| Formula | Symmetry | Case | Theory | Theoretical band gap Eg [eV] |
|---|---|---|---|---|
| wolframite indium tantalate | P2/c | uniaxial [010] strain of +1%, laterally clamped | HSE06 | 5.27 |